| Crystal | Case | Functional | Remark | E_des(etch product) [eV] |
|---|---|---|---|---|
| clean TiO₂(110) (rutile) | reaction Ti(SCH3)4* + 4 H* (on O) → Ti vacancy holding 4 H + Ti(SCH3)4(g) at a top Ti atom (originally bonded to 5 O), 1.15 nm² cell | HSE06-D3(BJ)//r2SCAN+rVV10 | not checked against measurements; a state may be metastable; sensitive to the slab's thickness | 3.60 |
| LaCl₃ surface with (101̄0) orientation | reaction La(CF3COO)* + 2 Cl* → La vacancy + LaCl2(CF3COO)(g) at a top La atom (originally bonded to 8 Cl), 1.96 nm² cell | rev-vdW-DF2//r2SCAN+rVV10 | not checked against measurements | 4.60 |
| fluorinated monoclinic HfO2(-111), with 18.3 F per nm² | reaction Hf(OiPr)2* + 2 F* → Hf vacancy + HfF2(OiPr)2(g) at a top Hf atom (originally bonded to 6 F; already out on the surface, 6.3 Å from its lattice site), in a rebuilt form of the surface, 1.31 nm² cell | HSE06-D3(BJ)//r2SCAN+rVV10 | not checked against measurements; includes a rearrangement of the surface; the surface has many rebuilt forms, and lower ones may exist; the surface is metastable, as it has a lower form | 3.22 |
| fluorinated MgO(111), with 13.1 F per nm² | reaction Mg(CH3)2* → Mg vacancy + Mg(CH3)2(g) at a top Mg atom (originally bonded to 3 O and 3 F), 1.22 nm² cell | rev-vdW-DF2//r2SCAN+rVV10 | not checked against measurements | 4.11 |
| (100) surface of HfF₄ with one extra HfF₄ unit | reaction HfI3* + F* → HfFI3(g) at the added Hf atom (originally bonded to 6 F), 1.52 nm² cell | rev-vdW-DF2//r2SCAN+rVV10 | not checked against measurements | 1.21 |
| fluorinated rutile SnO2(110), with 9.3 F per nm² | reaction Sn(NH2)2* + 2 F* → Sn vacancy + SnF2(NH2)2(g) at a top Sn atom (originally bonded to 5 O and 1 F), 1.29 nm² cell | rev-vdW-DF2//r2SCAN+rVV10 | not checked against measurements; a state may be metastable; sensitive to the slab's thickness | 3.00 |
| CaF₂ surface with (111) orientation | reaction Ca(CO)2* + 2 F* → Ca vacancy + CaF2(CO)2(g) at a top Ca atom (originally bonded to 7 F), 1.52 nm² cell | ωB97M-V//r2SCAN+rVV10 | not checked against measurements; a state may be metastable | 3.35 |
| alpha-AlF₃ (011̄2), 6-fold coordinated site | reaction Al(CH3COO)2* + F* → Al vacancy + AlF(CH3COO)2(g) at a top Al atom (originally bonded to 6 F), 1.92 nm² cell | RPBE//r2SCAN+rVV10 | not checked against measurements; a state may be metastable | 3.36 |
| MgF₂ surface with (110) orientation | reaction Mg(NMe3)* + 2 F* → Mg vacancy + MgF2(NMe3)(g) at a top Mg atom (originally bonded to 5 F), 1.58 nm² cell | r2SCAN+rVV10 | not checked against measurements | 6.25 |
| (011̄2) surface of GaF₃ with one extra GaF₃ unit | reaction Ga(NH3)2* + 3 F* → GaF3(NH3)2(g) at the added Ga atom (originally bonded to 6 F), 2.01 nm² cell | RPBE//r2SCAN+rVV10 | not checked against measurements; a state may be metastable | 1.60 |
| SrF2(111) | reaction Sr(en)* + 2 F* → Sr vacancy + SrF2(en)(g) (en = ethylenediamine) at a top Sr atom (originally bonded to 7 F), 1.29 nm² cell | r2SCAN+rVV10 | not checked against measurements | 6.27 |
| CuCl(110) | reaction Cu(CF3COO)* → Cu vacancy + Cu(CF3COO)(g) at a top Cu atom (originally bonded to 3 Cl), 1.60 nm² cell | rev-vdW-DF2//r2SCAN+rVV10 | not checked against measurements; the whole slab distorted, so it may not be the real surface | 2.62 |
| AgCl surface with (100) orientation | reaction Ag(C2H5)* → Ag vacancy + Ag(C2H5)(g) at a top Ag atom (originally bonded to 4 Cl), 1.81 nm² cell | rev-vdW-DF2//r2SCAN+rVV10 | not checked against measurements; a state may be metastable; the whole slab distorted, so it may not be the real surface | 2.04 |
| Ni(111) with an adatom | reaction Ni(CO)4* → Ni(CO)4(g) at the added Ni atom (originally bonded to 3 Ni), 1.30 nm² cell | r2SCAN+rVV10 | not checked against measurements; a state may be metastable | 3.02 |
| α-PdCl₂, (110) surface | reaction Pd(PEt3)2* + 2 Cl* → Pd vacancy + PdCl2(PEt3)2(g) at a top Pd atom (originally bonded to 4 Cl), 1.55 nm² cell | RPBE//r2SCAN+rVV10 | not checked against measurements | -0.39 |
| bare beta-Ga₂O₃(010) | reaction GaCl3(PEt3)2* + 3 H* (on O) → Ga vacancy holding 3 H + GaCl3(PEt3)2(g) at a top Ga atom (originally bonded to 3 O), 1.37 nm² cell | HSE06-D3(BJ)//r2SCAN+rVV10 | not checked against measurements; a state may be metastable; crowded by its periodic images; the surface is metastable, as it has a lower form | 3.22 |